We ran r²SCAN+rVV10 on single-layer AlGaS2Se with the α-In2Se3 structure, layer sequence S–Al–Se–Ga–S from the bottom (the polar form is the one with its fourfold metal below, in the reversed form with its fourfold metal above, on the polar form's lattice) (remark: not checked against measurements) and found that its Al-S bond length (6-coordinated Al) is 2.36 Å, its Al-Se bond length (6-coordinated Al) is 2.64 Å, its Ga-Se bond length (4-coordinated Ga) is 2.32 Å and its Ga-S bond length (4-coordinated Ga) is 2.34 Å.